Simulation summary

Formula & Case & Method & Remark & 2D electric polarization along the upward surface normal [pC/m] & Electrostatic potential difference (top vacuum minus bottom vacuum) [V] \\
\hline
α-In2Se3 monolayer & -1% in-plane biaxial strain, relaxed starting from a polar phase, metal coordination number 4 in the lower sublayer and 6 in the upper & HSE06 on r²SCAN+rVV10 geometries & not checked against measurements; another form is lower than the polar one & -12.52 & -1.414 \\
Ga2S3 analogue of monolayer α-In2Se3 & -2% in-plane biaxial strain, relaxed starting from a polar phase, metal coordination number 4 in the lower sublayer and 6 in the upper & HSE06 on r²SCAN+rVV10 geometries & not checked against measurements & -15.24 & -1.721 \\